alpha-quartz silicon dioxide (P3$_{2}$21), $\mathrm{Al_{Si}}$-$\mathrm{N_{O}}$, lowest-energy structure taken separately for each charge by DD-r2SCAN (remark: the supercell may bias an open shell's anisotropy; not checked against measurements) -> algebraically smallest eigenvalue of P$_{ij}$, the elastic dipole tensor, in the 0 charge state (positive if the crystal expands) 0.4 eV, intermediate principal elastic dipole component, charge 0 (sign convention: positive = expansive) 2.9 eV, P$_{1}$ in the 0 charge state (elastic dipole principal values ordered P$_{1}$ ≥ P$_{2}$ ≥ P$_{3}$, positive for dilatation of the crystal) 6.6 eV
wurtzite GaN (P63mc), Al on Ga's site next to a vacancy of Ga, net spin 2 μB at charge +1 and 3 μB at charge 0, in a metastable form at charge +1 by DD-r2SCAN (remark: may be a broken-symmetry spin state; the spin is unsure; such values missed their lab check) -> E$_{em}$ for electron capture at q = +1 (vertical, if radiative) 2.26 eV, vertical excitation energy from the defect level to the CBM, initial charge state 0 3.27 eV, vertical optical emission energy, defect to valence band, charge 0 before capture 0.43 eV, vertical optical transition energy for hole ionization at q = +1 1.43 eV
HfN (Fm-3m), Cl migration by the interstitial mechanism, at rest Cl takes a site of N and pushes that atom out, under 1 bar of Cl2, as if the solution stayed dilute and no compound formed by r2SCAN + harmonic transition-state theory (remark: not checked against measurements; the small cell strains the interstitial, raising its energy; the small cell strains the saddle, raising its energy) -> base-10 logarithm of the permeability in atoms per meter per second at 100 °C -109.8, base-10 logarithm of the permeability in atoms per meter per second at 400 °C -53.1, base-10 logarithm of the permeability in atoms per meter per second at 800 °C -26.8
monoclinic hafnium dioxide, $\mathrm{C_{O}}$-$\mathrm{v_{O}}$, 4-fold Hf-coordinated O site (mean distance 2.20 Å) and 4-fold Hf-coordinated O site (mean distance 2.20 Å), total magnetic moment 1 μB for q = -1 and 0 μB for q = -2, metastable configuration for q = -1 by DD-r2SCAN (remark: such values missed their lab check) -> E$_{em}$ for electron capture at q = -1 (vertical, if radiative) 0.78 eV, vertical excitation energy from the defect level to the CBM, initial charge state -2 2.60 eV
non-crystalline Ga-Zn oxide of metal composition Ga:Zn = 2:1, Ga atom (bonded to 4 O; 3.87 Å from the defect) at an O vacancy holding two H (charge +2; as one H on metal and a hydroxyl; the missing O was bonded to 2 Ga and 1 Zn; nearest metals Ga at 1.8 Å, Ga at 1.9 Å, Zn at 3.2 Å, Ga at 3.4 Å and Ga at 3.5 Å) by LAK on r2SCAN geometries (remark: such values missed their lab check; a learned potential made the glass) -> gallium-71 quadrupolar coupling C_Q -21.6 MHz
HZO (Pc), $\mathrm{La_{Hf}}$-$\mathrm{Ta_{Hf}}$, polar orthorhombic, layer-by-layer Hf/Zr ordering on (001), defect charge -2 by r2SCAN (remark: the ground state's spin is unsure) -> atoms-in-molecules (AIM) charge of one oxygen atom 1.3 Å from the defect's center -1.31 e, atoms-in-molecules (AIM) charge of one oxygen atom 1.9 Å from the defect's center -1.32 e, atoms-in-molecules (AIM) charge of one oxygen atom 2.4 Å from the defect's center -1.29 e, atoms-in-molecules (AIM) charge of one oxygen atom 2.8 Å from the defect's center -1.32 e, atoms-in-molecules (AIM) charge of one oxygen atom 2.9 Å from the defect's center -1.33 e, atoms-in-molecules (AIM) charge of one zirconium atom 2.9 Å from the defect's center 2.42 e
non-crystalline In–Ga–Zn oxide with [In]:[Ga]:[Zn] = 5:1:6, In atom (with a share of the trapped electrons; neighbours O at 2.13, 2.27, 2.27, 2.28 and 2.37 Å; nearest metal Zn at 2.94 Å; 2.2 Å from the defect) at an O vacancy (charge 0; the missing O was bonded to 3 In; nearest metals In at 1.5 Å, In at 2.2 Å, In at 2.6 Å, In at 3.5 Å and Zn at 3.5 Å) by r2SCAN (remark: such values missed their lab check, which had only other elements; a learned potential made the glass; includes a lasting rearrangement of the glass; the sign means little, as η is near 1) -> ¹¹⁵In quadrupole coupling C_Q (eQV_zz/h) 226 MHz, asymmetry parameter η of the electric field gradient tensor 0.98
ruthenium metal (P6$_{3}$/mmc), cleavage through a sheet of Pb on Ru sites in the (0001) plane, Pb coverage 3.95 atoms nm⁻² or 1 per 4 primitive 1×1 cells, no net cell charge, cleavage through a 2.13 Å interlayer gap by RPBE on rescaled r2SCAN geometries (remark: not checked against measurements; may be of another magnetic state) -> change in rigid work of separation per Pb atom relative to the pure crystal -2.30 eV, σ$_{max}$ of the rigid traction–separation curve (estimated at the r²SCAN peak position) 26.4 GPa, peak traction change Δσ$_{max}$/σ$_{max}$,0 relative to the pure crystal (estimated at the r²SCAN peak opening) -24.5 %
Al3Sc (Pm-3m), L12 structure, in tension along [211], other stresses relaxed by RPBE -> Cauchy stress at 15% tensile strain 11.2 GPa
O-covered Ir(111) (0.25 ML, fcc sites, 2×2), O atom (bonded to S) of intact adsorbed SOCl2, surface coverage 0.98 nm⁻² by PBEsol ΔSCF on r2SCAN+rVV10 geometries (remark: not checked against measurements; at best metastable, as a reacted form is lower) -> BE(O 1s) + Φ(adsorbate-free surface) − BE(O 1s, O bonded to S in SOCl$_{2}$ gas) -2.63 eV
non-crystalline In–Ga–Zn oxide with [In]:[Ga]:[Zn] = 2:1:2, In atom (bonded to 5 O; 3.16 Å from the defect) at interstitial H (charge +1; as a hydroxyl; nearest metals Zn at 2.5 Å, Zn at 2.5 Å, Ga at 2.5 Å, In at 2.7 Å and In at 3.2 Å) by LAK on r2SCAN geometries (remark: such values missed their lab check, which had only other elements; a learned potential made the glass) -> ¹¹⁵In quadrupole coupling C_Q (eQV_zz/h) -257 MHz
Na/Ga co-substituted ZnO in the layered hexagonal phase, kept flat, with cation-site fractions of 16.7% and 16.7%, respectively, fully relaxed, single Zn$_{32}$Na$_{8}$Ga$_{8}$O$_{48}$ SQS by r2SCAN (remark: not checked against measurements) -> ΔE vs. wurtzite (B4) 73.0 meV per formula unit
gas-phase reaction TiBr(OMe)3 → TiBr(OMe)2 + OMe by a collision-limit estimate on r2SCAN-D4//PBE0-D3(BJ) (remark: not checked against measurements) -> log₁₀ of the upper-bound high-pressure-limit rate coefficient in s⁻¹ at 200 °C -24.3, log₁₀ of the upper-bound high-pressure-limit rate coefficient in s⁻¹ at 300 °C -16.6, log₁₀ of the upper-bound high-pressure-limit rate coefficient in s⁻¹ at 400 °C -11.2
single Sr atom on freestanding 1H-WS$_{2}$ monolayer with two adjacent S column vacancies (four S atoms missing), at its final position after adsorption by r2SCAN+rVV10 (remark: this method missed its lab check) -> atom–sheet distance, measured from the sheet's mid-plane 2.78 Å
C interstitial near the nitrided SiO$_{2}$/4H-SiC interface on the polar faces, 1.8 Å into the amorphous SiO2 from interface 1, the Si face, (0001), of 4H-SiC against nitrided SiO2, bonded to 1 C + 1 H at charge +2, bonded to 1 C + 2 Si at charge -2 by r2SCAN (remark: one site in one model; the defect moves or rebonds away from this site; the same calculation in HSE06 missed its lab check) -> effective U for charge state 0 2.83 eV
Bi3 cluster on freestanding monolayer MoS$_{2}$ with one in 16 top S atoms missing, most stable 3D or vertical isomer by r2SCAN+rVV10 -> d$_{min}$(Bi-Bi) in the cluster 2.78 Å, shortest bond length to surface S 2.67 Å, cluster charge by Bader (QTAIM) partitioning 0.63 e, cluster-projected net spin moment, Hirshfeld scheme 0.6 μB, adhesion energy relative to the free cluster frozen in its supported geometry (positive = bound) 3.01 eV